First-principles data

crystal  symmetry  method  calculated band gap [eV]
Na2Hf(BO3)2  R-3  hybrid DFT (HSE06)  6.6
BaTaNbS6  P3  hybrid DFT (HSE06)  1.8
UP2S7  Fddd  hybrid DFT (HSE06)  2.5
TaTi2Sc3N6  C2/m  hybrid DFT (HSE06)  0.0
CaNa4P6O18  C2/c  DFT (r2SCAN)  6.2
ZrCaF6  Cmme  hybrid DFT (HSE06)  8.6
GaCdTlF6  Imma  hybrid DFT (HSE06)  5.7
MgCm2IrO6  P21/c  DFT (r2SCAN)  0.0
Nb8LaO14  Pbam  hybrid DFT (HSE06)  0.0
AlNaRb2Sb2  Ibam  r²SCAN+rVV10  1.4
SnCuYSe3  Cmcm  hybrid DFT (HSE06)  1.7
CuSbF5  C2/c  hybrid DFT (HSE06)  4.5